Calculated properties

r²SCAN+rVV10 predicts that LiInSi (P63mc) has a K_0 of 55 GPa. r2SCAN predicts that CaMnSiS4 (I222, orthorhombic) has a K_0 of 34 GPa. r²SCAN+rVV10 predicts that NaInSnP2 (R3m) has a K_0 of 44 GPa. r2SCAN gives Cr2SiB2 (Cmmm, orthorhombic) a K_0 of 291 GPa.